DFT results

TiPd9Al2 in P4/mmm, neutral Pd on the Al site, 48 atoms/cell; DFT (r2SCAN); mean radial displacement of the defect's first coordination shell (positive outward) 0.037 Å; maximum displacement of a host atom from its unrelaxed position 0.053 Å
In2GaN3 in Cc, neutral N vacancy (site 2 of 3), 36 atoms/cell; DFT (r2SCAN); mean radial displacement of the defect's first coordination shell (positive outward) -0.046 Å; maximum displacement of a host atom from its unrelaxed position 0.181 Å
HgGeTe in P3m1, neutral Ge vacancy, 27 atoms/cell; DFT (r2SCAN); mean radial displacement of the defect's first coordination shell (positive outward) 0.058 Å; maximum displacement of a host atom from its unrelaxed position 0.271 Å
Sc3GaN4 in Cmmm, neutral N vacancy (next to 1 Ga and 5 Sc), 32-atom cell; DFT (r2SCAN); mean radial displacement of the defect's first coordination shell (positive outward) 0.055 Å; maximum displacement of a host atom from its unrelaxed position 0.101 Å
PtPd14Bi in Amm2, neutral Pd vacancy (site 6 of 7), 32 atoms/cell; DFT (r2SCAN); mean radial displacement of the defect's first coordination shell (positive outward) -0.043 Å; maximum displacement of a host atom from its unrelaxed position 0.202 Å
MgFeIr2 in Fm-3m, neutral Fe vacancy, 32-atom cell; DFT (r2SCAN); mean radial displacement of the defect's first coordination shell (positive outward) 0.006 Å; maximum displacement of a host atom from its unrelaxed position 0.033 Å
Nb4MoS10 in R3m, neutral Nb vacancy (site 3 of 4), 45 atoms/cell; r²SCAN+D3(BJ); mean radial displacement of the defect's first coordination shell (positive outward) -0.105 Å; maximum displacement of a host atom from its unrelaxed position 1.164 Å
Y3Ir7B2 in C2/m, neutral Ir vacancy (6-fold site), 36-atom cell; DFT (r2SCAN); mean radial displacement of the defect's first coordination shell (positive outward) 0.009 Å; maximum displacement of a host atom from its unrelaxed position 0.087 Å
Mg7CuO8 in P4/mmm, neutral Mg vacancy (site 1 of 4), 32 atoms/cell; DFT (r2SCAN); mean radial displacement of the defect's first coordination shell (positive outward) 0.174 Å; maximum displacement of a host atom from its unrelaxed position 0.312 Å
AgCuSbS4 in Imma, neutral Sb on the Cu site, 28 atoms/cell; DFT (r2SCAN); mean radial displacement of the defect's first coordination shell (positive outward) 0.170 Å; maximum displacement of a host atom from its unrelaxed position 0.446 Å
Y4Au3Zn in Pmm2, neutral Y vacancy (next to 3 Au and 4 Zn), 32-atom cell; DFT (r2SCAN); mean radial displacement of the defect's first coordination shell (positive outward) -0.058 Å; maximum displacement of a host atom from its unrelaxed position 0.129 Å
Ti2Ta2Co in I4/mmm, neutral Ti-on-Co antisite, 25-atom cell; DFT-PBEsol; mean radial displacement of the defect's first coordination shell (positive outward) 0.086 Å; maximum displacement of a host atom from its unrelaxed position 0.113 Å